Computed values

According to r2SCAN meta-GGA, tetragonal NiCu4 (No. 87) (-2.4% biaxial strain in the (001) plane) has a density of states within about 0.2 eV of the Fermi energy of 0.401 states/eV per atom, an E(ε) − E(0) of 7.354 meV atom⁻¹ and an avg. in-plane stress (+ = tension) of -4.960 GPa. At the r2SCAN meta-GGA level, tetragonal Co3Ga2Al (No. 123) (remark: without LO-TO splitting) shows a maximum zone-center phonon frequency (no LO-TO splitting) of 381 cm⁻¹. According to HSE06 hybrid DFT, trigonal YScCu2Ga2 (No. 164) has a volume of 18.1 Å3/atom. At the GGA-PBEsol level, rhombohedral InAl4N2P3 (No. 160) (remark: without LO-TO splitting) shows a maximum zone-center phonon frequency (no LO-TO splitting) of 697 cm⁻¹. At the DFT-LDA level, AgSnSb (F-43m) (+0.75% uniaxial strain along [001]) shows a volume of 25.1 Å3/atom. According to GGA-PBEsol, trigonal BaIrSiO6 (No. 149) (-2% uniaxial strain along [11-20]) (remark: doubtful) has a volume of 13.6 Å3/atom. At the GGA-PBEsol level, cubic RuCu2Ti (No. 216) (remark: doubtful: the cell is unstable against strain in DFT) shows an elastic stiffness constant C11 of 181.4 GPa, an elastic stiffness constant C12 of 197.9 GPa and an elastic stiffness constant C44 of 84.56 GPa. At the r2SCAN+rVV10 level, ottemannite Sn2S3 (Pnma) (-1% biaxial strain in the (001) plane) shows a calculated minimum direct band gap of 0.962 eV. According to rMS-RPBEl, orthorhombic Pd3Cu (No. 47) has a volume of 14.1 Å3/atom. At the r2SCAN+D3(BJ) level, berndtite (SnS2) (No. 164) shows a cell length a of 3.659 Å, a c of 5.955 Å, a ρ of 4.398 g/cm^3, an average distance from each atom to its closest neighbor of 2.569 Å and an average distance between Sn and its 6 nearest neighbours of 2.569 Å. When it is measured, a = 3.64, c = 5.87 Å (trigonal) and the density is 4.5 g/cm³ (berndtite, synthetic). According to rMS-RPBEl, Nb2CSi (Pmm2) (on the lattice of W2CSi) has a density of states within about 0.2 eV of the Fermi energy of 0.667 states/eV per atom and an average Fermi velocity of 3.094 10⁵ m/s. According to GGA-PBEsol, orthorhombic ordered Mg0.5Hg0.5S (No. 26) has a volume of 23.9 Å3/atom. At the GGA-PBEsol level, cubic CaMg7Se8 (No. 216) shows a compression modulus of 46 GPa. At the GGA-PBEsol level, orthorhombic VMo2NbC4 (No. 65) shows a compression modulus of 340 GPa. At the DFT-LDA level, CaCdZnTe2Se (C2) shows a volume of 31.4 Å3/atom. According to r2SCAN+rVV10, LaPdMnGe2 (I-4m2) has a density of states within about 0.2 eV of the Fermi energy of 0.311 states/eV per atom, an electron spin polarization in an energy window around EF of 12.64 % and a highest spin moment of any atom of 3.958 μB. At the GGA-PBEsol level, trigonal Pt9Cd2In (No. 164) shows a density of states within about 0.4 eV of the Fermi energy of 0.807 states/eV per atom, an isotropic shear modulus μ (Hill approximation) of 66.38 GPa, an aggregate Young's modulus Y (VRH) of 181.4 GPa, a highest Gamma-point phonon wavenumber of the calculated cell of 191.1 cm⁻¹, a ΔE_mix vs. Pm-3m Pt3In and Pm-3m Pt3Cd of 3.181 meV atom⁻¹ and a Poisson's ratio from the Hill-averaged bulk and shear moduli of 0.366. At the r2SCAN meta-GGA level, orthorhombic PbLu2O4 (No. 63) shows a direction-averaged hole mass mh (harmonic mean) of 0.964 m₀ and a highest Gamma-point phonon wavenumber of the calculated cell of 553.2 cm⁻¹. At the PET-OMat-S (machine-learned potential) level, MoPt2 (Immm) (-0.8% biaxial strain in the (100) plane) (remark: without LO-TO splitting) shows a maximum zone-center phonon frequency (no LO-TO splitting) of 182 cm⁻¹. According to r2SCAN meta-GGA, Pb2VO4 (I4/mmm) (on the lattice of Ba2VO4) has a lowest zone-center optical phonon frequency (negative if imaginary) of -163.9 cm⁻¹. At the r2SCAN meta-GGA level, orthorhombic MnCo2Sn3 (No. 65) shows a cell length a of 5.512 Å, a b lattice parameter of 8.849 Å, a c of 4.363 Å, a ρ of 8.255 g/cm^3 and an average distance from each atom to its closest neighbor of 2.622 Å. According to DFT-LDA, cubic AuCuZnAl (No. 216) has a density of states within about 0.2 eV of the Fermi energy of 0.179 states/eV per atom and an average Fermi velocity of 14.33 10⁵ m/s. At the OFR2 level, orthorhombic ordered Sc0.8Ga0.2N (No. 71) shows a direction-averaged hole mass mh (harmonic mean) of 0.413 m₀. At the HSE06+D3 level, rhombohedral TaSe2H (No. 160) shows a calculated bandgap of 2.36 eV. According to rMGGAC, trigonal In2AlN3 (No. 156) (-2% biaxial strain in the (0001) plane) has a calculated minimum direct band gap of 0.843 eV. At the HSE06 hybrid DFT level, TiAuIn (F-43m) (+1% biaxial strain in the (001) plane) shows a calculated minimum direct band gap of 1.058 eV. At the HSE06+SOC level, tetragonal ordered NdP0.5Sb0.5 (No. 123) (remark: not the ground state) shows a highest spin moment of any atom of 2.806 μB and a maximum magnitude of the site-projected orbital moment of 2.617 μB. According to WC, tetragonal Ni5PdCu2 (No. 139) has a magnetic moment per atom of 0.36 μB per atom. At the optB86b-vdW level, hexagonal Ru2Si (No. 189) (on the lattice of Pd2Si) shows a magnetic moment per atom of 0.00 μB per atom. At the rev-vdW-DF2 level, MgZrPdGa (F-43m) shows a calculated bandgap of 0.00 eV. At the optB88-vdW level, orthorhombic NiCu3Al2 (No. 65) shows a heat of formation of -0.26 eV atom⁻¹. At the vdW-DF-cx level, trigonal Sr3TiAl2O9 (No. 164) (-1% biaxial strain in the (0001) plane) shows a density of states within about 0.4 eV of the Fermi energy of 0.557 states/eV per atom.